We ran r²SCAN+U on Ce$_{2}$I$_{3}$Cl$_{3}$ [#174] and found that its E$_{VBM}$ − E$_{VBM}$(opposite spin) is 0.37 eV and its CBM offset between the two spin channels is 0.82 eV.
When C14H22Cl4N2NiO10 [P-1] is calculated with r²SCAN+rVV10, the E$_{VBM}$ − E$_{VBM}$(opposite spin) is 0.22 eV and the CBM offset between the two spin channels is 0.29 eV.
We ran r²SCAN+rVV10 on UICl$_{2}$ [#63] and found that its E$_{VBM}$ − E$_{VBM}$(opposite spin) is 1.82 eV and its CBM offset between the two spin channels is 0.48 eV.
When C$_{8}$H$_{8}$CuN$_{6}$O$_{4}$ [#14] is calculated with r²SCAN+rVV10, the E$_{VBM}$ − E$_{VBM}$(opposite spin) is 0.66 eV and the CBM offset between the two spin channels is 0.10 eV.
When C$_{22}$H$_{24}$N$_{2}$NiO$_{8}$ [#2] is calculated with r²SCAN+rVV10, the E$_{VBM}$ − E$_{VBM}$(opposite spin) is 0.21 eV and the CBM offset between the two spin channels is 0.02 eV.
When PtCrGeO$_{6}$ [#102] is calculated with r2SCAN meta-GGA, the E$_{VBM}$ − E$_{VBM}$(opposite spin) is 0.42 eV and the CBM offset between the two spin channels is 1.18 eV.
When Fr3UCl6 [P2_1/c] is calculated with r²SCAN+U, the E$_{VBM}$ − E$_{VBM}$(opposite spin) is 3.35 eV and the CBM offset between the two spin channels is 0.05 eV.
When Cu(C$_{3}$H$_{4}$O$_{3}$N)$_{2}$·2H$_{2}$O [#2] is calculated with r²SCAN+rVV10, the E$_{VBM}$ − E$_{VBM}$(opposite spin) is 0.22 eV and the CBM offset between the two spin channels is 1.14 eV.
We ran r²SCAN+U on ZnNi$_{7}$Fe$_{16}$O$_{32}$ [#1] and found that its E$_{VBM}$ − E$_{VBM}$(opposite spin) is 0.59 eV and its CBM offset between the two spin channels is 0.64 eV.
We ran r²SCAN+U on Ca$_{4}$Zn$_{3}$FeSi$_{8}$O$_{24}$ [#1] and found that its E$_{VBM}$ − E$_{VBM}$(opposite spin) is 1.34 eV and its CBM offset between the two spin channels is 0.04 eV.
We ran r²SCAN+rVV10 on Tl$_{2}$GdP$_{2}$S$_{7}$ [#12] and found that its E$_{VBM}$ − E$_{VBM}$(opposite spin) is 0.04 eV and its CBM offset between the two spin channels is 0.04 eV.
When NaTl$_{2}$NpBr$_{6}$ [#14] is calculated with r²SCAN+U, the E$_{VBM}$ − E$_{VBM}$(opposite spin) is 1.08 eV and the CBM offset between the two spin channels is 0.51 eV.
We ran r2SCAN meta-GGA on Eu$_{2}$O$_{2}$(CO$_{3}$) [#63] and found that its E$_{VBM}$ − E$_{VBM}$(opposite spin) is 0.78 eV and its CBM offset between the two spin channels is 3.92 eV.
When SrCuTiSe3 [Cmcm] is calculated with r2SCAN meta-GGA, the E$_{VBM}$ − E$_{VBM}$(opposite spin) is 0.27 eV and the CBM offset between the two spin channels is 0.52 eV.
When EuYSi$_{4}$N$_{7}$ [#186] is calculated with r2SCAN meta-GGA, the E$_{VBM}$ − E$_{VBM}$(opposite spin) is 2.44 eV and the CBM offset between the two spin channels is 0.12 eV.
When C$_{16}$H$_{20}$Cl$_{2}$NiO$_{10}$ [#2] is calculated with r²SCAN+rVV10, the E$_{VBM}$ − E$_{VBM}$(opposite spin) is 0.00 eV and the CBM offset between the two spin channels is 0.15 eV.
When Bi6MnTe10 [R-3m] is calculated with r²SCAN+rVV10, the E$_{VBM}$ − E$_{VBM}$(opposite spin) is 0.02 eV and the CBM offset between the two spin channels is 0.01 eV.
We ran r²SCAN+U on RaCo$_{2}$(AsO$_{4}$)$_{2}$ [#148] and found that its E$_{VBM}$ − E$_{VBM}$(opposite spin) is 0.27 eV and its CBM offset between the two spin channels is 0.19 eV.
When CsCdRuBr$_{6}$ [#5] is calculated with r²SCAN+rVV10, the E$_{VBM}$ − E$_{VBM}$(opposite spin) is 0.33 eV and the CBM offset between the two spin channels is 1.15 eV.
We ran r²SCAN+U on TlPbNpCl$_{6}$ [#163] and found that its E$_{VBM}$ − E$_{VBM}$(opposite spin) is 1.39 eV and its CBM offset between the two spin channels is 0.42 eV.
We ran r2SCAN meta-GGA on EuMg$_{3}$SiN$_{4}$ [#88] and found that its E$_{VBM}$ − E$_{VBM}$(opposite spin) is 2.61 eV and its CBM offset between the two spin channels is 0.24 eV.
We ran r²SCAN+rVV10 on (C$_{4}$N$_{4}$S$_{4}$Cl$_{2}$)(PF$_{6}$) [#15] and found that its E$_{VBM}$ − E$_{VBM}$(opposite spin) is 1.01 eV and its CBM offset between the two spin channels is 1.14 eV.
When KCuScF$_{6}$ [#5] is calculated with r²SCAN+U, the E$_{VBM}$ − E$_{VBM}$(opposite spin) is 0.58 eV and the CBM offset between the two spin channels is 2.91 eV.
When Rb$_{3}$MoF$_{7}$ [#8] is calculated with r²SCAN+U, the E$_{VBM}$ − E$_{VBM}$(opposite spin) is 1.81 eV and the CBM offset between the two spin channels is 0.38 eV.
When monoclinic EuI$_{2}$ is calculated with r²SCAN+rVV10, the E$_{VBM}$ − E$_{VBM}$(opposite spin) is 2.35 eV and the CBM offset between the two spin channels is 0.61 eV.
We ran r²SCAN+U on CsNaNpCl$_{6}$ [#163] and found that its E$_{VBM}$ − E$_{VBM}$(opposite spin) is 0.62 eV and its CBM offset between the two spin channels is 0.65 eV.
When RbNa2PuF6 [R3] is calculated with r²SCAN+U, the E$_{VBM}$ − E$_{VBM}$(opposite spin) is 4.03 eV and the CBM offset between the two spin channels is 0.82 eV.
We ran r²SCAN+U on Li$_{4}$CoF$_{6}$ [#63] and found that its E$_{VBM}$ − E$_{VBM}$(opposite spin) is 1.02 eV and its CBM offset between the two spin channels is 1.55 eV.
When double perovskite Lu$_{2}$NiMnO$_{6}$ is calculated with r²SCAN+U, the E$_{VBM}$ − E$_{VBM}$(opposite spin) is 0.37 eV and the CBM offset between the two spin channels is 0.78 eV.
When CsMgCrCl$_{6}$ [#149] is calculated with r²SCAN+U+rVV10, the E$_{VBM}$ − E$_{VBM}$(opposite spin) is 0.36 eV and the CBM offset between the two spin channels is 1.29 eV.
When K$_{2}$Sr$_{2}$PuO$_{6}$ [#12] is calculated with r²SCAN+U, the E$_{VBM}$ − E$_{VBM}$(opposite spin) is 1.05 eV and the CBM offset between the two spin channels is 0.73 eV.
We ran r²SCAN+U+rVV10 on KTl$_{2}$CrCl$_{6}$ [#14] and found that its E$_{VBM}$ − E$_{VBM}$(opposite spin) is 0.14 eV and its CBM offset between the two spin channels is 1.20 eV.